HISS predicts that Ir incorporated on the Al sublattice in w-aluminum nitride (net spin 3 μB at charge -1 and 2 μB at charge -2) (remark: such values missed their lab check) has a vertical emission energy if radiative (electron capture at charge -1) of 0.78 eV, a vertical photoionization energy (electron release from charge -2) of 2.72 eV, a vertical emission energy if radiative (hole capture at charge -2) of 3.90 eV and a vertical photoionization energy (hole release from charge -1) of 5.84 eV.
r2SCAN gives a H–O defect pair (Hᵢ–Oᵢ) in baddeleyite-type hafnium oxide (net spin 1 μB at charge -2 and 0 μB at charge -3, in a metastable form at charge -2) (remark: one charge is never the lowest (negative U); the pair isn't bound at some charges; such energies were too low in their lab check) a vertical emission energy if radiative (electron capture at charge -2) of 0.59 eV and a vertical photoionization energy (electron release from charge -3) of 3.84 eV.
DD-r2SCAN gives a Be–Ti defect pair (Be_{Si}–Ti_{Si}) in 4H-silicon carbide (on the hexagonal site of Si and the quasi-cubic site of Si, net spin 2 μB at charge 0 and 1 μB at charge -1) (remark: the spin is unsure; such values missed their lab check) a vertical emission energy if radiative (electron capture at charge 0) of 2.40 eV, a vertical photoionization energy (electron release from charge -1) of 3.30 eV, a vertical emission energy if radiative (hole capture at charge -1) of 0.21 eV and a vertical photoionization energy (hole release from charge 0) of 1.10 eV.